DFT results

- AuAs3O8 (space group C2/m): r2SCAN meta-GGA (remark: doubtful: two programs disagree under PBEsol) crystallographic density D_x 5.268 g/cm³, b lattice parameter 5.218 Å, cell length c 8.313 Å, β (conventional cell) 99.01 deg, ⟨d⟩ from the Au site to its 2 NNs 2.022 Å
- orthorhombic CsO2Cl (space group Cmcm): DFT (PBEsol) (remark: without LO-TO splitting) highest optical phonon frequency at Γ 826 1/cm
- HfZr2TiO8 (space group Cmm2): DFT-LDA enthalpy of formation -3.68 eV/atom
- hexagonal ZnMoN2 (space group P6_3mc), biaxial ε_∥ = +3%, (10-10) plane: PET-MAD-S 1.6 (machine-learned potential) (remark: without LO-TO splitting) highest optical phonon frequency at Γ 775 1/cm